formula & symmetry & system & functional & computed bandgap [eV] \\
\hline
In5As4Sb & R3m & at 1 GPa & r2SCAN0 & 0.77 \\